* Mo$_{2}$NF$_{5}$ in P4/mmm, No. 123: r²SCAN maximum local magnetic moment 0.98 μB, saturation magnetization 0.00 T, FM stabilisation energy against the most favourable competing order -89.6 meV per magnetic atom
* GaCoTi$_{2}$ in F$\bar{4}$3m, No. 216: r²SCAN maximum local magnetic moment 1.22 μB, saturation magnetization 0.41 T, absolute spin polarisation at the Fermi level 99 %
* GdSrLiTe$_{3}$ in Cmcm, No. 63: GGA-PBE maximum local magnetic moment 6.91 μB, saturation magnetization 0.00 T, FM stabilisation energy against the most favourable competing order -3 meV per magnetic atom
* ScSmSb in I4/mmm, No. 139: GGA-PBE (remark: 4f moments left out) maximum local magnetic moment 0.35 μB, saturation magnetization 0.00 T, absolute spin polarisation at the Fermi level 0.0 %, FM stabilisation energy against the most favourable competing order 0.0 meV per magnetic atom
* corundum-type V2O3 in R-3c: r²SCAN maximum local magnetic moment 1.37 μB, saturation magnetization 0.00 T, absolute spin polarisation at the Fermi level 0.0 %; vs experimental value: ordered moment = 1.2 μB (for V)
* FeLiCs$_{2}$O$_{4}$ in I$\bar{4}$m2, No. 119: r²SCAN maximum local magnetic moment 2.07 μB, saturation magnetization 0.00 T, FM stabilisation energy against the most favourable competing order -1 meV per magnetic atom
* Mn5Ge3O12 in R3: r2SCAN+rVV10 maximum local magnetic moment 4.09 μB, saturation magnetization 0.00 T, FM stabilisation energy against the most favourable competing order -71 meV per magnetic atom
* V$_{3}$HBr$_{5}$ in Cmcm, No. 63: r2SCAN+U+rVV10 (remark: the magnetic order is undecided) maximum local magnetic moment 2.20 μB, saturation magnetization 0.16 T
* CuCoS4 in P21/c: GGA-PBE maximum local magnetic moment 0.40 μB, saturation magnetization 0.05 T, absolute spin polarisation at the Fermi level 53 %, FM stabilisation energy against the most favourable competing order 4 meV per magnetic atom
* Al$_{4}$NiEu in Pmma, No. 51: r²SCAN maximum local magnetic moment 6.77 μB, saturation magnetization 0.78 T, absolute spin polarisation at the Fermi level 54 %, FM stabilisation energy against the most favourable competing order 3 meV per magnetic atom
* SnPt$_{8}$Gd in Amm2, No. 38: r²SCAN maximum local magnetic moment 6.99 μB, saturation magnetization 0.49 T, absolute spin polarisation at the Fermi level 0.0 %, FM stabilisation energy against the most favourable competing order -2 meV per magnetic atom
* Al$_{5}$Ni$_{3}$Ti$_{4}$ in Amm2, No. 38: GGA-PBE maximum local magnetic moment 0.58 μB, saturation magnetization 0.22 T, absolute spin polarisation at the Fermi level 12 %, FM stabilisation energy against the most favourable competing order 4 meV per magnetic atom
* FeCoK$_{3}$O$_{5}$ in P1, No. 1: r2SCAN+U maximum local magnetic moment 3.48 μB, saturation magnetization 0.00 T, FM stabilisation energy against the most favourable competing order -406.2 meV per magnetic atom
* TaOsNa$_{2}$O$_{6}$ in P2$_{1}$/c, No. 14: r²SCAN maximum local magnetic moment 1.07 μB, saturation magnetization 0.00 T, FM stabilisation energy against the most favourable competing order -267 meV per magnetic atom
* Cr2Mn3Ni9P7 in P-6: r²SCAN (remark: the magnetic order is undecided) maximum local magnetic moment 3.40 μB, saturation magnetization 0.51 T, absolute spin polarisation at the Fermi level 33 %
* FeNiRb$_{2}$Cl$_{6}$ in P4/mmm, No. 123: r2SCAN+U+rVV10 maximum local magnetic moment 3.55 μB, saturation magnetization 0.00 T, FM stabilisation energy against the most favourable competing order -103 meV per magnetic atom
* FeCuCsF$_{6}$ in C2/m, No. 12: r2SCAN+U maximum local magnetic moment 4.05 μB, saturation magnetization 0.00 T, FM stabilisation energy against the most favourable competing order -37.4 meV per magnetic atom
* CuTi$_{2}$Sb$_{3}$ in P$\bar{4}$m2, No. 115: r²SCAN maximum local magnetic moment 0.19 μB, saturation magnetization 0.05 T, absolute spin polarisation at the Fermi level 14 %
* V$_{5}$F$_{12}$ in P312, No. 149: r2SCAN+U maximum local magnetic moment 2.23 μB, saturation magnetization 0.40 T, absolute spin polarisation at the Fermi level 100 %, FM stabilisation energy against the most favourable competing order -36 meV per magnetic atom
* O3-type RuNaO$_{2}$: r2SCAN+rVV10 (remark: the magnetic order is undecided) maximum local magnetic moment 0.68 μB, saturation magnetization 0.27 T, absolute spin polarisation at the Fermi level 100 %, FM stabilisation energy against the most favourable competing order 0.0 meV per magnetic atom
* Ni$_{3}$MnCa$_{2}$ in R$\bar{3}$m, No. 166: r²SCAN maximum local magnetic moment 3.66 μB, saturation magnetization 0.51 T, absolute spin polarisation at the Fermi level 13 %, FM stabilisation energy against the most favourable competing order 74 meV per magnetic atom
* Li2RuTaO6 in Pc: r²SCAN maximum local magnetic moment 1.33 μB, saturation magnetization 0.00 T, FM stabilisation energy against the most favourable competing order -133 meV per magnetic atom
* V$_{3}$As$_{2}$O$_{9}$ in P4bm, No. 100: r2SCAN+U+rVV10 (remark: the magnetic order is undecided) maximum local magnetic moment 0.72 μB, saturation magnetization 0.07 T, FM stabilisation energy against the most favourable competing order -2 meV per magnetic atom
* MnO in Pm$\bar{3}$n, No. 223: r2SCAN+U maximum local magnetic moment 4.03 μB, saturation magnetization 0.00 T, FM stabilisation energy against the most favourable competing order -113 meV per magnetic atom; vs experimental value: MnO (Fm-3m): ordered moment = 5 μB (for Mn, neutron diffraction)